Simulation summary

Q: What does r2SCAN meta-GGA give for rhombohedral Cd5HgSbSe5 (R3, no. 146) (middle impurity pair) (remark: doubtful: the reference from which the result counts may be unsound)?
A: The binding energy Eb of the defect pair (negative for attraction) is -0.292 eV.

Q: What does PET-MAD-S 1.6 (machine-learned potential) give for triclinic Al21Si2P10As9 (P1, no. 1) (middle impurity pair)?
A: The binding energy Eb of the defect pair (negative for attraction) is 0.091 eV.

Task: estimate the MS-B86bl result for Mg2Cu4Si2S2SbTe5 (P1) (middle pair) (remark: doubtful: it includes the strain energy of another functional's geometry).
Answer: binding energy Eb of the defect pair (negative for attraction) -0.065 eV

Q: What does MS-B86bl give for triclinic Sr2In4O7N (P1, no. 1) (dopants close together) (remark: doubtful: it includes the strain energy of another functional's geometry)?
A: The binding energy Eb of the defect pair (negative for attraction) is -0.027 eV.